Computed values

Compound	Space group	Case	Method	Remark	Result
wurtzite Al0.67Sc0.33N with Zn on 4.17% of the cation sites and Si on 4.17% of the cation sites	-	stress-free, one quasi-random Al28Sc16Si2Zn2N48 cell	r2SCAN+rVV10	-	effective coordination number of Zn 3.9; mean bond length of Zn 2.030 Å; effective coordination number of N 3.7; mean bond length of N 1.939 Å
amorphous Al2O3 with 7.2 OH per nm²	-	reaction O-H* + Mo(cht)(CO)3 → O-Mo(CO)3(cht·H)* (Mo(cht)(CO)3 = tricarbonyl(cycloheptatriene)molybdenum), 1.11 nm² cell	ωB97M-V//r2SCAN+rVV10	r2SCAN+rVV10 missed its lab check on barriers; a lower path may exist; one patch of a glass that a learned potential made; the slab has a lower form	activation barrier (from the adsorbed state) 1.58 eV; transition-state energy (relative to the separated reactants) 0.40 eV
interstitial B solute at the (131) twin grain boundary in C54-type TiSi2	-	1.37 solute atoms per nm², axes named a < b < c	r2SCAN meta-GGA	not checked against measurements	segregation energy from the same sort of site in bulk TiSi2 (negative if bound) (most stable site) -0.32 eV
wurtzite OZn	P63mc, hexagonal	oxygen vacancy, charge +1, spin 1/2, about C3v symmetry, nucleus: Zn with 4 O at 1.96 to 1.97 Å, 3.25 Å from the atom with the most spin	HSE06 hybrid DFT	this charge is never the stable one	quadrupole coupling eQVzz/h of ⁶⁷Zn -1.42 MHz; field-gradient asymmetry η 0.00; net spin on the atom (in its Voronoi cell) 0.004 electrons; net s spin on the atom (in its PAW sphere) -0.001 electrons; net p spin on the atom (in its PAW sphere) -0.001 electrons
N_O with an additional F near the a-SiO2/a-InGaZnO4 interface, model 2	-	z = 3.5 Å into amorphous InGaZnO4, with z = 0 at interface 1	r2SCAN meta-GGA	one site in one model; shallow levels aren't counted; includes a wider rearrangement of the stack	stable charge with the Fermi level at the VBM of amorphous InGaZnO4 4 e; stable charge with the Fermi level at the CBM of amorphous InGaZnO4 -2 e
the aqueous cleavage of the Si-O bond of Si(OH)3-OSi(OH)3 (a cluster model of SiO2) by OH⁻ with N(CH3)4⁺	-	3 further explicit waters, etchant at 1 mol/L, its parts already together, associative path	r2SCAN-D4/SMD//B3LYP-D4	this method missed its lab check	Gibbs energy barrier at 25 °C (largest rise from the reactants or any minimum reached first) 53.5 kJ/mol; log10 of the Eyring rate per bond in s⁻¹ (25 °C, 1 mol/L of preassociated etchant) 3.4
α-cristobalite SiO2(101) with 4.9 single silanols per nm²	-	Si atom (in H2ISi; bonded to 2 H and I, and to O of the surface) of the adsorbed product of the step O-H* + SiH2I2 → O-SiH2I* + HI, coverage 0.61 per nm²	HSE06 ΔSCF on r2SCAN+rVV10 geometries	not checked against measurements; the product may have lower forms	core-level Si 2p3/2 binding-energy shift (relative to Si bonded to 2 H and 2 I in gaseous SiH2I2) -0.18 eV
H2O + S(GeH3)(GeH2OH) → GeH2(OH)2 + SH(GeH3) (in water)	-	purely implicit solvation in pure water, undissociated molecules at 1 M	ωB97M-V/SMD//B3LYP-D4	checked against only a few measurements	Gibbs energy of reaction at 25 °C 7.0 kJ/mol; electronic energy of reaction 27.6 kJ/mol
amorphous In-Ga-Zn oxide (In:Ga:Zn = 2:1:2)	-	In atom (with a share of the trapped electrons; neighbours O at 2.20, 2.24, 2.24, 2.32 and 2.39 Å; nearest metal Zn at 2.87 Å; 1.86 Å from the defect) at an O vacancy (charge 0; the missing O was bonded to 2 In, 1 Ga and 1 Zn; nearest metals Zn at 1.5 Å, In at 1.9 Å, Ga at 2.5 Å, In at 2.6 Å and Zn at 3.1 Å)	r2SCAN meta-GGA	such values missed their lab check, which had only other elements; a learned potential made the glass	quadrupole coupling C_Q of ¹¹⁵In 139 MHz; field-gradient asymmetry η 0.44
beta-N4Si3	-	phosphorus-for-silicon substitution, charge 0, spin 1/2, about C1 symmetry, nucleus: Si with 4 N at 1.72 to 1.74 Å, 3.15 Å from the atom with the most spin	r2SCAN on HSE06 geometries	this charge is never the stable one	net spin on the atom (in its Voronoi cell) 0.041 electrons
Ta adatom on a free-standing 1H-MoS2 monolayer with two neighbouring V_S2 column vacancies, top and bottom S missing in each	-	-	HSE06+rVV10 on r2SCAN+rVV10 geometries	not checked against measurements; leaving the opening costs more; a lower state that displaces an atom of the sheet isn't counted	barrier to pass through the sheet from its deepest site 1.88 eV
gas-phase reaction CoCp2 + Si(OH)4 → Co(OSi(OH)3)Cp + CpH	-	second reactant: a molecular model of a silanol, in a model with no Si-H; surface modeled: silica	transition-state theory with Eckart tunneling on ωB97M-V//ωB97X-D3(BJ)	not checked against measurements; needs a change of spin, so may be far slower	log10 of the reaction probability per collision (100 °C, quartet path, high-pressure limit) -11.7; log10 of the reaction probability per collision (200 °C, quartet path, high-pressure limit) -10.2; log10 of the reaction probability per collision (300 °C, quartet path, high-pressure limit) -9.2; log10 of the reaction probability per collision (400 °C, quartet path, high-pressure limit) -8.6
gaseous [GaMe2(NEtMe)]2	-	-	PBE0-D3(BJ)	-	Ga-C distance (centre to ligand) 1.969 Å; shortest Ga-N distance (centre to ligand) 2.032 Å; longest Ga-N distance (centre to ligand) 2.035 Å; intrinsic atomic orbital charge on the central Ga 0.83 e; Bader charge on the central Ga 1.46 e; distance between the two central atoms 2.895 Å
a 3-atom Ni cluster on bare GaAs(110)	-	lowest form found, including any reaction with the surface	r2SCAN+rVV10	this method missed its lab check; an atom lies within the surface; it reacts with the surface, and a lower structure may well be missing	binding energy per atom against isolated adatoms (positive if bound) 0.23 eV; energy per atom relative to the bulk metal 0.90 eV; binding energy per atom against free atoms (positive if bound) 3.95 eV
one Y atom on a free-standing 1H-MoS2 sheet with an isolated Mo vacancy	-	at the first-order saddle point of the penetration path	r2SCAN+rVV10	-	distance from the sheet's mid-plane 2.24 Å; Bader charge of Y 1.93 e; Hirshfeld moment of Y 0.05 μB; net spin moment 3 μB; shortest Y-S distance 2.46 Å; deformation energy of the sheet 1.36 eV
Si-I	-	substitutional boron atom next to a substitutional tellurium atom, charge +1, atom: Te with 1 B at 2.40 Å and 3 Si at 2.63 Å, part of the defect	HSE06 ΔSCF on r2SCAN geometries	such values missed their lab check, which had only other elements; one k-point can split like atoms by about 0.3 eV	core-level Te 3d binding-energy shift (relative to Te on Si's site at charge +2) -0.33 eV
product complex of the gas-phase silylation Cu(P(CH3)3)Cp + SiH4 → Cu(P(CH3)3)(SiH3) + CpH	-	multiplicity: singlet	ωB97X-D3(BJ)	-	H-C distance (bond that the reaction forms) 1.10 Å; H-C Mayer bond order (bond that the reaction forms) 0.93
an O vacancy holding one H in amorphous InGaZnO4 (cooled at 3 K/ps)	-	charge -1, with H bonded to Zn at 1.56 Å, Zn at 1.65 Å, and 2.25 Å from the nearest O	r2SCAN meta-GGA	a learned potential made the glass; this method's wavenumbers just missed their lab check	highest harmonic wavenumber of H 1896 cm-1; Bader charge of H -0.43 e
SiF2 on θ = 0.25 ML O (fcc hollows, 2×2) on Ir(111)	-	molecular adsorption, coverage 0.98 nm⁻²	rev-vdW-DF2	a bond of the surface opens	shortest bond from adsorbate Si to surface Ir 2.37 Å
oxygen interstitial in a-Ga2O3	-	charge 0, as a peroxide ion, with O bonded to Ga at 1.88 Å, Ga at 2.15 Å, and O bonded to Ga at 1.98 Å, Ga at 2.08 Å	r2SCAN meta-GGA	a learned potential made the glass	O-O bond length 1.459 Å; highest harmonic wavenumber of the defect's atoms, with the host held 922 cm-1; mean Bader charge of that O -0.70 e
bare Si0.5Ge0.5(100), with buckled dimers (p(2×2))	-	reaction SiCl4 → SiCl3* + Cl*, 1.22 nm² cell, gas at 10 Pa	transition-state theory on HSE06-D3(BJ)//r2SCAN+rVV10	r2SCAN+rVV10 missed its lab check on sticking probabilities; a lower path may exist; one random arrangement of the alloy; the saddle covers only part of the step; with estimated vibrations	Arrhenius activation energy of the reaction from the adsorbed state (250 °C) 0.48 eV; log10 of the rate constant of the reaction from the adsorbed state in s⁻¹ (250 °C) 8.1; log10 of the reverse rate constant in s⁻¹ (250 °C) -6.4; log10 of the reaction probability per collision (250 °C) -2.2
bare Mo(110)	-	surface Mo atom (bonded to H and 10 Mo, and to C of the adsorbate; level with the adsorbate-free surface's top heavy atom; one of 2 alike) beside the adsorbed product of the step C5H5* → C5H4* + H* (earlier: Cp is adsorbed alone), coverage 0.89 per nm²	r2SCAN ΔSCF on r2SCAN+rVV10 geometries	its lab check passed, but had no case like this; the product may have lower forms	core-level Mo 3d5/2 binding energy (from the Fermi level, calibrated to one measured line) 227.60 eV; core-level Mo 3d5/2 binding-energy shift (relative to the substrate's own line) -0.30 eV; initial-state part of the Mo 3d5/2 shift (relative to the substrate's own line) -0.17 eV; final-state (screening) part of the Mo 3d5/2 shift (relative to the substrate's own line) -0.13 eV
AB-type thermal ALD process (A = Co(Me-amd)2, B = SiH3CH3) for CoSi on CoSi(100) terminated by both Co and Si	-	doses: 10 Pa for 2 s then 100 Pa for 10 s, with 5 s purges, Me-amd: N,N'-dimethylacetamidinate	a mean-field microkinetic model on optB88-vdW//rev-vdW-DF2 (worse than guessing on published processes)	this model missed its lab check; growth from the precursor alone may be false; the precursor already loosens a ligand as it lands; the model has no sink for the precursor's carbon, so any that stays limits growth; unlimited, CVD-like growth from an endless supply of gas, off the film's composition, with solid C favoured	net Co growth per cycle (100 °C) 4.1 atoms/nm²; net Si growth per cycle (100 °C) 8.3 atoms/nm²; net Co growth per cycle (300 °C) 5900 atoms/nm²; net Si growth per cycle (300 °C) 12000 atoms/nm²; net Co growth per cycle (400 °C) 38000 atoms/nm²; net Si growth per cycle (400 °C) 75000 atoms/nm²
gaseous PH2(OSiMe3)⁺	-	doublet, cation of: (trimethylsiloxy)phosphine	ωB97X-D3(BJ)	-	Hirshfeld charge on the P atom 0.56 e; Hirshfeld charge on each lone H on the central P 0.08 e; Hirshfeld charge on the trimethylsiloxo ligand 0.28 e; Hirshfeld spin population on the P atom 0.67; Hirshfeld spin population on each lone H on the central P 0.06; Hirshfeld spin population on the trimethylsiloxo ligand 0.21
reaction Si(NH2)3(N(SiH3)2) + H2O = Si(OH)(NH2)3 + SiH3(NHSiH3) (aqueous, as written)	-	purely implicit solvation in pure water, undissociated molecules at 1 M	r2SCAN-D4/SMD//B3LYP-D4	checked against only a few measurements	Gibbs energy of reaction at 25 °C -43.0 kJ/mol
Σ53 (6-41)[11-2] symmetric tilt grain boundary in bcc Ta	-	-	r2SCAN meta-GGA	not checked against measurements; may depend on the cell's size	work of separation to the crystal's plain, relaxed faces 4.11 J/m²
the gas-phase abstraction SnCl4 + SiH3 → SnCl3 + SiH3Cl	-	-	r2SCAN-D4//ωB97X-D3(BJ)	-	reaction enthalpy at 298 K -108.4 kJ/mol
OH-terminated m-ZrO2(-111) (4.5 bridging OH nm⁻²)	-	Cl atom (in Cl3Hf; bonded to Hf, and to Zr of the surface) of the adsorbed product of the step O-H* + HfCl4 → O-HfCl3* + HCl, adsorbate coverage of 0.75 per nm²	HSE06 ΔSCF on r2SCAN+rVV10 geometries	not checked against measurements; the product may have lower forms	core-level Cl 2p3/2 binding-energy shift (relative to Cl bonded to Hf in gaseous HfCl4) -3.16 eV
[WO3(C6H4O2)(H2O)]²⁻(aq)	-	distorted octahedral, singlet, ligand bound by 2 phenolic O; ligand, in any protonation state: catecholate	ωB97M-V/SMD//B3LYP-D4 with no outer waters	-	Wiberg bond order from W to the ligand's phenolic O 0.44; lowest Wiberg bond order from W to oxo 1.38; highest Wiberg bond order from W to oxo 1.46; Wiberg bond order from W to water 0.13
wurtzite Al0.75Sc0.25N co-doped with Zn (8.33% of cation sites) and Hf (8.33% of cation sites)	-	zero external stress, random alloy modelled by one Al28Sc12Hf4Zn4N48 SQS	r2SCAN meta-GGA	the same calculation in r2SCAN+rVV10 missed its lab check	optical permittivity perpendicular to c 5.17; optical permittivity along c 5.46
epsilon-NiIn	P6/mmm	-	TASK	not checked against measurements	product ρλ of resistivity and mean free path (constant mean free path, along a) 31.4 ×10⁻¹⁶ Ω m²; product ρλ of resistivity and mean free path (constant mean free path, along c) 6.09 ×10⁻¹⁶ Ω m²; product ρλ of resistivity and mean free path (constant mean free path, averaged over directions) 13.2 ×10⁻¹⁶ Ω m²
monoclinic P21/c Hf0.5Zr0.5O2 with 12.5% cation-site Gd doping and 3.12% of O sites vacant for charge compensation	-	zero external stress, random alloy modelled by one Hf14Zr14Gd4O62 SQS	HSE06 hybrid DFT	not checked against measurements; 4f levels left out	computed band gap (counting any defect levels) 5.25 eV